DFT results

crystal  space group  theory  remark  result
Ba$_{2}$InAlSe$_{5}$  Cmc2$_{1}$  r2SCAN+rVV10  -  maximum phonon frequency 407 cm⁻¹; highest long-wavelength LO phonon frequency ω$_{LO}$ 407 cm⁻¹; DOS-weighted average phonon frequency ω$_{av}$ 136 cm⁻¹; T$_{D}$ derived from the average phonon frequency 261 K; widest gap in the phonon density of states 77 cm⁻¹; vibrational energy at 0 K 25.3 meV/atom
BaIr$_{2}$B$_{2}$  I4/mmm  r2SCAN  -  maximum phonon frequency 682 cm⁻¹; DOS-weighted average phonon frequency ω$_{av}$ 283 cm⁻¹; T$_{D}$ derived from the average phonon frequency 543 K; widest gap in the phonon density of states 158 cm⁻¹; vibrational energy at 0 K 52.7 meV/atom; gravimetric heat capacity at constant volume (298 K) 0.188 J/g·K
emplectite (BiCuS$_{2}$)  -  r2SCAN+rVV10  -  maximum phonon frequency 329 cm⁻¹; DOS-weighted average phonon frequency ω$_{av}$ 167 cm⁻¹; T$_{D}$ derived from the average phonon frequency 321 K; widest gap in the phonon density of states 26 cm⁻¹; vibrational energy at 0 K 31.1 meV/atom; gravimetric heat capacity at constant volume (298 K) 0.277 J/g·K
Ba2ScAsO6  Fm-3m  r2SCAN  -  maximum phonon frequency 716 cm⁻¹; DOS-weighted average phonon frequency ω$_{av}$ 325 cm⁻¹; T$_{D}$ derived from the average phonon frequency 624 K; widest gap in the phonon density of states 93 cm⁻¹; vibrational energy at 0 K 60.5 meV/atom; gravimetric heat capacity at constant volume (298 K) 0.406 J/g·K
BaSe2F10  C2/c  r2SCAN+rVV10  -  maximum phonon frequency 662 cm⁻¹; highest long-wavelength LO phonon frequency ω$_{LO}$ 662 cm⁻¹; DOS-weighted average phonon frequency ω$_{av}$ 275 cm⁻¹; T$_{D}$ derived from the average phonon frequency 527 K; widest gap in the phonon density of states 26 cm⁻¹; vibrational energy at 0 K 51.1 meV/atom
Sr$_{2}$CaPtO$_{6}$  P2$_{1}$/c  r2SCAN  may be too low, without LO-TO splitting  maximum phonon frequency 708 cm⁻¹
Sr$_{2}$MgP$_{2}$  Cmc2$_{1}$  r2SCAN+rVV10  -  maximum phonon frequency 375 cm⁻¹; highest long-wavelength LO phonon frequency ω$_{LO}$ 375 cm⁻¹; DOS-weighted average phonon frequency ω$_{av}$ 185 cm⁻¹; T$_{D}$ derived from the average phonon frequency 355 K; widest gap in the phonon density of states 18 cm⁻¹; vibrational energy at 0 K 34.4 meV/atom
CdZnSi$_{2}$As$_{4}$  I$\bar{4}$  r2SCAN  -  maximum phonon frequency 412 cm⁻¹; highest long-wavelength LO phonon frequency ω$_{LO}$ 402 cm⁻¹; DOS-weighted average phonon frequency ω$_{av}$ 204 cm⁻¹; T$_{D}$ derived from the average phonon frequency 392 K; widest gap in the phonon density of states 121 cm⁻¹; vibrational energy at 0 K 38.0 meV/atom
α-Zr$_{5}$Si$_{4}$  -  r2SCAN  -  maximum phonon frequency 402 cm⁻¹; DOS-weighted average phonon frequency ω$_{av}$ 232 cm⁻¹; T$_{D}$ derived from the average phonon frequency 446 K; widest gap in the phonon density of states 29 cm⁻¹; vibrational energy at 0 K 43.2 meV/atom; gravimetric heat capacity at constant volume (298 K) 0.352 J/g·K
MgIn2GeN4  I-42m  r2SCAN  -  maximum phonon frequency 722 cm⁻¹; highest long-wavelength LO phonon frequency ω$_{LO}$ 722 cm⁻¹; DOS-weighted average phonon frequency ω$_{av}$ 385 cm⁻¹; T$_{D}$ derived from the average phonon frequency 740 K; widest gap in the phonon density of states 95 cm⁻¹; vibrational energy at 0 K 71.7 meV/atom
SnGeSe$_{4}$  P$\bar{4}$2c  r2SCAN+rVV10  -  maximum phonon frequency 311 cm⁻¹; highest long-wavelength LO phonon frequency ω$_{LO}$ 311 cm⁻¹; DOS-weighted average phonon frequency ω$_{av}$ 147 cm⁻¹; T$_{D}$ derived from the average phonon frequency 282 K; widest gap in the phonon density of states 36 cm⁻¹; vibrational energy at 0 K 27.4 meV/atom
Sr$_{3}$Ta$_{6}$Si$_{4}$O$_{26}$  P$\bar{6}$2m  r2SCAN  -  maximum phonon frequency 1200 cm⁻¹; highest long-wavelength LO phonon frequency ω$_{LO}$ 1199 cm⁻¹; DOS-weighted average phonon frequency ω$_{av}$ 406 cm⁻¹; T$_{D}$ derived from the average phonon frequency 779 K; widest gap in the phonon density of states 75 cm⁻¹; vibrational energy at 0 K 75.6 meV/atom